beta-Ga2O3 in C2/m, Be on Ga's site next to Fe on Ga's site, charge +1, at a 4-fold site of Ga and a 6-fold site of Ga, C1 symmetry
functional: RPBE at r²SCAN's lattice
average distance between the defect Be atom and 3 neighboring O atoms: 1.587 angstrom